Computed values

Within mBEEF, a substitutional magnesium impurity at the silver site (4-fold site) in tetragonal BiAg2BaP (P4/nmm) (1/16 substitution) (remark: doubtful: it includes the strain energy of another functional's geometry) is found to have a substitution energy of -1.3 eV.
PtPdAl (Pnma) was studied in r²SCAN+SOC, where its density of states within about 0.4 eV of the Fermi level equals 0.330 states/eV per atom.
A neutral yttrium vacancy (site 4 of 4) in monoclinic Ga3Y5 (C2/m) (supercell size: 32 atoms) was studied in LDA, where its density of states within about 0.4 eV of the Fermi level equals 1.060 states/eV per atom.
cubic IrKCs2F6 (Fm-3m) was studied in HSE06, where its calculated smallest direct gap equals 4.693 eV.
A neutral lead vacancy (site 3 of 4) in monoclinic Pb7STe6 (C2/m) (relative to the pure elements, supercell of 42 atoms) was studied in HSE06 (remark: doubtful: it includes the strain energy of another functional's geometry), where its formation energy equals 2.3 eV.
Within optPBE-vdW, a (100)-oriented surface of orthorhombic Hg3STe2 (Imm2) (film thickness 6.7 Å) is found to have an electron affinity of 4.7 eV.
Within SG4, the (010) surface of MgZn4Se4Te (Imm2) (4.1 Å film) is found to have an ionization potential of 5.4 eV.
A substitutional zinc impurity at the magnesium site (5-fold site) in tetragonal Mg5Si3 (I4/mcm) (1/40 substitution) was studied in HSE06 (remark: doubtful: the cell isn't fully relaxed), where its density of states within about 0.4 eV of the Fermi level equals 0.242 states/eV per atom.
Within r2SCAN, a (100)-oriented surface of monoclinic SnCdK2S4 (C2) (film thickness 17.7 Å) is found to have an electron affinity of 3.7 eV.
Within rMS-RPBEl, tetragonal AuPtFe2 (P4/mmm) is found to have a net magnetic moment of 1.6 μB per atom.
A (100)-oriented surface of tetragonal ordered In0.8Al0.2Sb (I-4m2) (film thickness 6.9 Å) was studied in LDA, where its ionization potential equals 4.8 eV.
monoclinic Hg3S2Se (Cc) was studied in rMS-RPBEl (remark: doubtful: it includes the strain energy of another functional's geometry), where its formation energy equals -0.1 eV per atom.
Within PBEsol, a neutral Mg vacancy (next to 10 Mg and 2 Y) in Mg14YMn (P-6m2) (32-atom cell) (remark: doubtful: the result may have an error that comes from the set-up or the analysis) is found to have a largest spin moment on one atom of 3.874 μB.
Within r²SCAN+rVV10, orthorhombic MnIn2TeO8 (Cmmm) is found to have a net magnetic moment of 0.2 μB per atom.
Neutral interstitial lithium in Engel's salt (KMgH9C2O10) (supercell size: 46 atoms) was studied in r2SCAN, where its calculated widest gap near the Fermi level equals 3.210 eV and its calculated gap between filled and empty levels equals 1.681 eV.
Within LDA, a (010)-oriented surface of monoclinic CuLaCaTe3 (P21/m) (film thickness 4.3 Å) is found to have an ionization potential of 5.3 eV.
A (100) film of SrO2 (about 10 Å thick, with Se for the outermost O) was studied in HISS, where its calculated band gap equals 3.2 eV.
A (100)-oriented surface of monoclinic Sr5N2Se2 (C2/m) (film thickness 11.5 Å) was studied in PBEsol, where its ionization potential equals 3.3 eV.
Within r2SCAN, Fe substituting for Co (site 6 of 7) in Ru2Co7Cu7 (P3m1) (4.76% Fe) is found to have a density of states within about 0.4 eV of the Fermi level of 0.641 states/eV per atom, a spin polarisation near the Fermi level of -37.71 %, a net spin moment of the cell of 39.18 μB and a largest spin moment on one atom of 3.074 μB.
A (010)-oriented surface of monoclinic SnZnAsSb (Cc) (film thickness 4.3 Å) was studied in r2SCAN, where its electron affinity equals 4.2 eV.
Within SevenNet-l3i5 (machine-learned potential), a neutral nitrogen vacancy (next to 4 In) in orthorhombic ordered In0.8Ga0.2N (Imm2) (relative to the pure elements, supercell of 30 atoms) is found to have a formation energy of 1.8 eV.
Ge substituting for N in Na5MoNO4 (Cmcm) (1 in 4) was studied in HSE06 (remark: doubtful: the run may have ended in a false, metastable or unconverged electronic or spin state), where its substitution energy equals 3.3 eV.
Within r2SCAN, monoclinic NbTa2Sc3C6 (C2/m) is found to have a formation energy of -0.9 eV per atom.
Within PBEsol, monoclinic ordered Ba0.5Sr0.25Ca0.25Te (P2/m) is found to have a bulk modulus of 35 GPa.
Within HSE06, a neutral gold vacancy in tetragonal Ga2AuZr (P4/mmm) (supercell size: 32 atoms) is found to have a density of states within about 0.4 eV of the Fermi level of 0.336 states/eV per atom.
Within HSE06, monoclinic AcCN2F (P21/m) is found to have a formation energy of -1.8 eV per atom.
A (10-11)-oriented surface of hexagonal V6HfGe6 (P6/mmm) (film thickness 7.8 Å) was studied in HISS, where its calculated band gap equals 0.0 eV.
Within r²SCAN+D3(BJ)-ATM, NiAs-type NbS (P63/mmc) is found to have a density of states within about 0.2 eV of the Fermi level of 0.643 states/eV per atom and a mean Fermi velocity of 5.612 10⁵ m/s.
Within PBEsol, neutral antisite gallium on the aluminum sublattice (site 1 of 4) in orthorhombic Al4Ga2P3As3 (Pmm2) (supercell size: 24 atoms) is found to have a mean outward shift of the defect site's first shell of neighbours of -0.002 Å and a largest shift of a host atom of 0.007 Å.
A neutral carbon vacancy (next to 2 Ta and 4 Ti) in orthorhombic Ti3TaC4 (Cmmm) (relative to the pure elements, supercell of 32 atoms) was studied in r²SCAN+D3(BJ)-ATM+SOC (remark: doubtful: it includes the strain energy of another functional's geometry), where its formation energy equals 1.2 eV.
The (100) surface of VAu (P21/m) (8.2 Å film) was studied in PBEsol, where its calculated band gap equals 0.0 eV.
Neutral interstitial tin in monoclinic ordered Sn0.125Ge0.8125Si0.0625 (Cm) (supercell size: 32 atoms) was studied in AM05 (remark: doubtful: a label or description may not fit the structure that was computed), where its density of states within about 0.4 eV of the Fermi level equals 0.119 states/eV per atom.